Calculated properties

| Formula | Symmetry | System | Theory | Remark | Highest zone-center phonon [cm-1] |
|---|---|---|---|---|---|
| CsKCdO2 | C2/m | - | r²SCAN | without LO-TO splitting | 506 |
| Sr2CoAuP2 | P-6m2 | - | HSE06 | doubtful: the run may have ended in a false, metastable or unconverged electronic or spin state; without LO-TO splitting | 259 |
| MgZr2Ti | P4/mmm | - | EAM (force field) | without LO-TO splitting | 289 |
| AlB2-type HfB2 | - | +2% uniaxial strain along [1-100], other dimensions held | PET-OMAD-S (machine-learned potential) | without LO-TO splitting | 753 |